BaS3 (#113) by a model fitted to full electron-phonon transport (PBEsol, on bands fitted to HSE06's) => peak directionally averaged thermoelectric power factor for electrons, predicted by a model fit to full matrix elements 4.2 μW/(cm K²)
GaGeO3 (#162) by a model fitted to full electron-phonon transport (PBEsol, on bands fitted to HSE06's) => peak directionally averaged thermoelectric power factor for electrons, predicted by a model fit to full matrix elements 4.1 μW/(cm K²)